First-principles data

Calculations on the neutral barium vacancy in BaAgSn [P4/nmm, #129] (24-atom host supercell) with r2SCAN yield a N(E) within ~0.4 eV of E_F of 0.657 states/eV per atom.
Calculations on TiSTe [P2/m, #10] with optPBE-vdW yield a N(E) within ~0.4 eV of E_F of 0.433 states/eV per atom.
Calculations on iodine on the tellurium site in Na3TeH [P63/mmc, #194] (1 of 6 replaced) with HSE06 (remark: doubtful: it includes the strain energy of another functional's geometry) yield a substitution energy E_sub of 1.4 eV.
Calculations on Ni2SnSb [P-6m2, #187] with vdW-DF (remark: doubtful: it includes the strain energy of another functional's geometry) yield a ΔE_f of 0.0 eV/atom.
Calculations on Fe4Rh5Cu (101) [P4/mmm, #123] (11.7 Å thin film) with HSE06 (remark: doubtful: it includes the strain energy of another functional's geometry) yield a surface energy γ of 2.4 J/m^2.
With HSE06, we obtain for Fe substituting for Rh in LiRhGa2 [Fm-3m] (1 in 8) a N(E) within ~0.4 eV of E_F of 0.304 states/eV per atom, an electron spin polarization in an energy window around E_F of -3.32 % and a max. atomic spin moment m_s of 2.842 μB.
Calculations on the neutral cobalt vacancy (next to 4 Co, 4 Cu and 4 Ru) in RuCo3Cu2 [Amm2, #38] (36-atom supercell, referenced to the pure elements) with PBEsol yield an E_form of 1.8 eV.
Calculations on nickel on the gallium site in Heusler Co2MnGa (dopant: Ni, 25%) with PBEsol+DMFT yield a largest local d moment surviving at long times in the paramagnet of 3.162 μB and a largest instantaneous d-shell moment m_inst of 3.403 μB.
Calculations on nickel on the platinum site (next to 6 Ag and 6 Pt) in Pt7Ag2 [P-31m, #162] (1 of 21 replaced) with PBEsol yield a N(E) within ~0.4 eV of E_F of 1.151 states/eV per atom and an electron spin polarization in an energy window around E_F of -6.32 %.
Calculations on TaPdTe2 [P21/c] with rVV10 yield an atomic volume of 25 Å³ per atom.
With N12, we obtain for Ra2Sr4NiPdO10 [C2/m] (remark: doubtful) a N(E) within ~0.4 eV of E_F of 0.761 states/eV per atom.
With r2SCAN+rVV10, we obtain for tungsten on the indium site in chalcopyrite CuInS2 (1 of 10 replaced) a net spin magnetic moment per cell of 1.074 μB and a max. atomic spin moment m_s of 0.598 μB.